crystal & symmetry & case & theory & remark & result \\
\hline
cubic WCr(110) surface & Pm$\bar{3}$m & film 6.4 angstroms in thickness & DFT-LDA & doubtful: it includes the strain energy of another functional's geometry & surface energy per unit area 3.71 J/m² \\
hexagonal Sc$_{4}$GaC$_{2}$Sb(11$\bar{2}$0) surface & P$\bar{6}$m2 & film 6.6 angstroms in thickness & vdW-DF3-opt2 & doubtful & WF 3.24 eV \\